Ac₄Al₃CrO₁₂ in Im3̄m, cubic | r²SCAN | theoretical bandgap: 3.49 eV
NiHg₃ in Fmmm, orthorhombic | r²SCAN | ρ: 12.90 g/cc | E_compound − E_competing phases: 46 meV per atom | cohesive energy: 1.47 eV/atom | D(EF): 0.35 per eV per atom
RaLa₉Ge₂S₈ in P4/nmm, tetragonal | r²SCAN | cell volume per atom: 27.7 Å³/atom
MgTlAs in P2₁/m, monoclinic | HSE | theoretical Eg^dir: 1.16 eV | bandgap calculated with spin–orbit coupling (SOC): 0.60 eV
YAgSn in F4̄3m, cubic | r²SCAN | formation energy from the elements: -0.62 eV/atom
Ga7MoSi8O28 in P1 | r²SCAN | shear modulus: 66 GPa | tensile modulus: 167 GPa
Ta₇Hg₂C₆ in P3̄m1, trigonal, non-spin-polarized | r²SCAN | cell volume per atom: 13.0 Å³/atom
Y₃Ga₅O₁₂ in Ia3̄d, cubic | HSE | magnetic moment per atom: 0.00 Bohr magnetons per atom
Ga3RhO6 in Cm | r²SCAN | magnetic moment per atom: 0.00 Bohr magnetons per atom
Eu₂B₂O₅(001) surface in P2₁/c, monoclinic | r²SCAN | γ_surf: 0.38 J m⁻²
BaPbBiSbO₆ in R3, rhombohedral | r²SCAN | theoretical bandgap: 2.50 eV
MnP-type CoAs(001) surface | r²SCAN | γ_surf: 1.12 J m⁻²
BN in Fmm2, orthorhombic | r2SCAN+rVV10, without spin-orbit coupling, at 300 K | conduction-band density of states effective mass: 0.70 m0 | density of states effective mass of holes mdh: 1.64 m0
Zr₈C₅ in R3̄m, rhombohedral | r²SCAN | bulk modulus: 159 GPa
HgZn₂Te₃ in Cc, monoclinic, H interstitial defect | r2SCAN+rVV10, against HSE06's band edges | donor CTL below the CB minimum: 0.47 eV | acceptor transition level relative to the valence band maximum: 0.96 eV | deepest defect energy level (above the VBM or below the CBM, whichever is closer): 0.47 eV | H⁺ interstitial formation energy at the valence band edge: 1.13 eV
Sc₂P₃N₇ in P4̄2₁m, tetragonal | r²SCAN | ρ: 3.74 g/cc | E_compound − E_competing phases: -212 meV per atom | cohesive energy: 5.53 eV/atom